Calculated properties

Pb2SiS4 (space group Ama2) | LDA | calculated band gap: 1.68 eV